DFT results

Crystal, Space group, Method, Transverse sound velocity vt of the polycrystalline aggregate [km s⁻¹], ΘD (elastic) [K]
Sr₂As₂O₂TeSe₂, #12, GGA-PBEsol, 2.109, 243.5